DFT results

Task: estimate the r2SCAN result for a Zn atom (with a share of the trapped electrons; neighbours O at 1.88, 2.03 and 2.26 Å; nearest metal Zn at 2.45 Å; 1.56 Å from the defect) at an O vacancy (charge 0; the missing O was bonded to 1 In and 3 Zn; nearest metals Zn at 1.5 Å, Zn at 1.6 Å, In at 2.0 Å, Zn at 3.1 Å and Ga at 3.6 Å) in a-InGaZnO (In:Ga:Zn = 2:1:2) (remark: not checked against measurements; a learned potential made the glass; with the core hole its sign may differ).
Answer: initial-state Zn 1s binding-energy shift (relative to its element's mean in the defect-free film) 0.71 eV and initial-state Zn 1s binding-energy shift (relative to the same atom without the defect) 0.65 eV

Task: estimate the transition-state theory on r2SCAN+rVV10 result for an isolated B adatom on Cu(111) (remark: this method missed its lab check on barriers; only a scale, as the barrier is under 3 kT).
Answer: rate per path of hopping in the easiest direction (25 °C) 1.3e+12 s⁻¹, rate per path of hopping in the easiest direction (100 °C) 1.8e+12 s⁻¹, rate per path of hopping in the easiest direction (250 °C) 2.8e+12 s⁻¹ and rate per path of hopping in the easiest direction (400 °C) 3.6e+12 s⁻¹

Q: What does r2SCAN+rVV10 give for Mg-substituted m-phase Hf0.5Zr0.5O2 (P21/c) with a Mg cation fraction of 3.12% and a compensating O-vacancy fraction of 1.56% (+3% biaxial strain relative to the polar phase's (111) plane, lowest-energy orientation for this phase, one Zr16Hf15MgO63 SQS cell)?
A: The volume per cation site is 34.00 Å³ and the mean in-plane stress (positive if tensile) is 1.0 GPa.

Task: estimate the BEEF-vdW on rev-vdW-DF2 geometries result for an ordered monolayer of the amine C4H11N (R-NH2 → RNH2*, R = butyl) on pristine α-Al2O3(0001) (3.41 molecules/nm², 2 per cell) (remark: not checked against measurements).
Answer: reaction energy per molecule (from the uncoated surface and the gas, negative if favourable) -1.73 eV

Q: What does harmonic transition-state theory on optB88-vdW//rev-vdW-DF2 give for the reaction Al(CH3CH(CH2)CH3)Cl2* → AlCl2* + CH3CH(CH2)CH3* on Al-terminated Al3Ti(110) (remark: the same calculation in rev-vdW-DF2 missed its lab check on barriers; the saddle has no imaginary mode on a rigid slab)?
A: The log10 of the forward rate constant in s⁻¹ (200 °C) is 7.1, the log10 of the forward rate constant in s⁻¹ (300 °C) is 8.0, the log10 of the forward rate constant in s⁻¹ (400 °C) is 8.6, the log10 of the backward rate constant in s⁻¹ (300 °C, per site at unit coverages) is 10.5 and the log10 of the reaction probability per collision from the gas (300 °C) is 0.0.

Q: What does r2SCAN ΔSCF on r2SCAN+rVV10 geometries give for a surface Mo atom (bonded to O and 10 Mo, and to C of the adsorbate; 1.0 Å below the adsorbate-free surface's top heavy atom; one of 2 alike) beside reacted Mo(CO)6 (split into C5MoO5 (on Mo and O) and CO (on Mo)) on Mo(110) surface with a 1/2 ML (2×1) oxygen overlayer in threefold sites (adsorption density 0.89 nm⁻²) (remark: its lab check passed, but had no case like this; other products may be lower)?
A: The core-level Mo 3d5/2 binding energy (from the Fermi level, calibrated to one measured line) is 228.06 eV, the core-level Mo 3d5/2 binding-energy shift (relative to the substrate's own line) is 0.16 eV, the initial-state part of the Mo 3d5/2 shift (relative to the substrate's own line) is 0.19 eV and the final-state (screening) part of the Mo 3d5/2 shift (relative to the substrate's own line) is -0.03 eV.

Task: estimate the r2SCAN result for MnP-type NiSi with Co substituted on Ni sites at the (110) twin boundary (replacing the most tightly squeezed nickel atom, one solute atom for every 0.68 nm²) (remark: not checked against measurements).
Answer: segregation energy from a substitutional site in bulk NiSi (negative if bound) -0.01 eV

Q: What does r2SCAN+rVV10 give for a freestanding HfO2 membrane with (101) faces and 8 cation layers, derived from the monoclinic P21/c polymorph (without adsorbed species) (remark: not checked against measurements; the k-mesh can miss a band edge)?
A: The ionisation energy (mean of both faces) is 6.42 eV, the electron affinity (mean of both faces) is 1.77 eV and the calculated band gap (counting any surface states) is 4.65 eV.

Q: What does ωB97M-V//ωB97X-D3(BJ) give for gaseous Al(NMe3) (name: (trimethylamine)aluminium)?
A: The change in the cation's energy on relaxing from the neutral's geometry is -0.05 eV.

Q: What does rev-vdW-DF2//r2SCAN+rVV10 give for MoCl5 adsorbed on a full inhibitor layer of ethanol (bound by EtOH → C2H5O* + ½ H2; 5.7 per nm²), less one molecule per cell, on clean Ru(0001) surface (slab cell with a surface area of 1.57 nm²) (remark: not checked against measurements; the inhibitors move aside, over an unknown barrier)?
A: The molecular adsorption energy (negative if bound) is -4.15 eV.

Task: estimate the rev-vdW-DF2 result for solid Ga(py)I3 (molecular crystal, space group P-1, 2 formula units per primitive cell) (remark: this method missed its lab check on differences between like compounds).
Answer: change in zero-point energy on sublimation -1.4 kJ/mol

Task: estimate the r2SCAN+rVV10 result for an N dangling bond (backed by three Ga) near the interface of Si3N4 on GaN(1-100) (1.0 Å into the GaN from interface 2, total charge 0, reaction: N• + H2 → N-H + H) (remark: one path at one site in one model; the start was held apart, and is no minimum; not checked against measurements).
Answer: reaction energy (final less initial state) -1.02 eV

Q: What does r2SCAN give for an In atom (bonded to 6 O; to 5 O without the defect; 2.62 Å from the defect) at interstitial H (charge -1; as a hydroxyl; nearest metals In at 2.6 Å, In at 2.6 Å, In at 2.8 Å, Zn at 3.1 Å and In at 3.2 Å) in a-InGaZnO (In:Ga:Zn = 2:2:1) (remark: not checked against measurements; a learned potential made the glass; metals trap two of the electrons, and in HSE06 such forms are almost never as stable as charge +1; includes a lasting rearrangement of the glass; without the cell's charged background, about 0.2 eV higher per unit of positive charge; with the core hole its sign may differ)?
A: The initial-state In 1s binding-energy shift (relative to its element's mean in the defect-free film) is 0.00 eV and the initial-state In 1s binding-energy shift (relative to the same atom without the defect) is -0.38 eV.

Task: estimate the r2SCAN+rVV10 result for m-HfO2 (space group P21/c) with uncompensated oxygen vacancies at 3.12% of oxygen sites (Hf32O62 supercell in its lowest-energy orientation, clamped to the +2% biaxially strained (001) plane of the polar phase).
Answer: mean Bader charge of Hf 2.64 e and mean Bader charge of O -1.36 e

Task: estimate the B3LYP-D4/C-PCM result for the second transition state in the aqueous cleavage of the Si-Si bond of Si(SiH3)2(OH)-SiH3 (a cluster model of silicon) by F⁻ (no further explicit waters, etchant at 1 mol/L, associative path; at this point: Si-Si breaks).
Answer: Si-Si distance (bond to the leaving group) 3.730 Å and magnitude of the imaginary frequency 62 cm-1

Q: What does r2SCAN on r2SCAN+rVV10 geometries give for an O atom (bonded to C, and to Zn of the surface) of intact adsorbed CO2 on bare a-InGaZnO4 surface (adsorption density 0.86 nm⁻²) (remark: one small patch, and a learned potential made the glass; a bond of the surface opens)?
A: The Bader charge of O (ground state) is -1.24 e, the Bader charge of O (with the core hole, counting its charge) is -0.71 e and the adsorbate's gain of Bader electrons with the core hole (which overstates the charge transfer) is 0.37.